According to MS1, monoclinic AgMg$_{5}$CaSr [Pm, #6] (remark: doubtful: it includes the strain energy of another functional's geometry) has an excess enthalpy over a mechanical mixture of Pmm2 SrCaAg$_{6}$ and Pmm2 SrCaMg$_{6}$ of -55.08 meV per atom.